Compound & Symmetry & Case & Theory & Remark & Result \\
\hline
triclinic Ca$_{16}$NiSi$_{7}$O$_{32}$ & P1, #1 & - & r2SCAN & - & volumetric mass density 3.38 g/cm³; energy relative to competing phases 38 meV atom⁻¹; cohesive energy (E$_{coh}$) 6.05 eV per atom \\
Sm8Pd7InSb16 & I-4m2 & - & PBEsol & - & compression modulus 79 GPa \\
orthorhombic Na$_{4}$TaN$_{3}$ & Ibca, #73 & - & HSE06 & - & calculated band-gap energy 2.65 eV \\
orthorhombic TiTaSi & Fddd, #70 & S in an interstitial position ($\mathrm{S_{i}}$) & r2SCAN & - & binding energy of an extra sulfur atom to the host lattice -1.52 eV; change in cell volume induced by one extra sulfur atom 16.2 Å^3; change in total magnetization of the cell upon insertion of one S atom 0.57 Bohr magnetons \\
NaBa4CuO4(CO3)2 & I-42m & - & HSE06 & - & total magnetic moment per atom 0.00 μ_B/atom \\
TiW2Re & Immm & (112) surface & r2SCAN & on (112), with the saddle 1.95 eV below the gas & r2SCAN activation energy for CO dissociation from the gas phase 0.00 eV \\
orthorhombic La$_{2}$Mg$_{5}$Ag$_{5}$ & Pmmm, #47 & - & r2SCAN & - & mean atomic volume 22.6 Å³ per atom \\
Ti8CN2 & C2/m & neutral Ti vacancy, Ti-rich & r2SCAN & - & E$_{f}$ 3.52 eV \\
monoclinic GaSi$_{3}$C$_{3}$N & Pm, #6 & - & a fit to the RPA's screening (on r2SCAN's bands) & - & inverse screening length 1.43 Å⁻¹ \\
tetragonal Ag$_{8}$Mg$_{16}$GaAl$_{7}$Te$_{32}$ & I$\bar{4}$2m, #121 & - & GLLB-SC & - & calculated energy gap at the GLLB-SC level 2.91 eV \\
tetragonal Hf$_{2}$N & P4$_{2}$/mnm, #136 & - & r2SCAN & - & {001} Wulff area fraction 1.4 % \\
Pd(NO3)2 & P21/c & - & evGW0 & - & calculated band-gap energy 4.41 eV \\
tetragonal CsRu$_{2}$S$_{2}$(001) surface & I4/mmm, #139 & - & r2SCAN & - & E$_{surf}$ 0.33 J/m² \\
rhombohedral Sc$_{3}$AsTe$_{2}$(01$\bar{1}$2) surface & R$\bar{3}$m, #166 & - & r2SCAN & - & r2SCAN molecular adsorption energy of H$_{2}$ -0.19 eV \\
γ-CuBr & F-43m & (110) surface & r2SCAN+rVV10 & - & EA (semi-local DFT) 4.35 eV; ionisation potential from a semi-local functional 5.24 eV \\
cubic Ta$_{2}$ReOs & Fm$\bar{3}$m, #225 & - & r2SCAN & - & compression modulus 305 GPa \\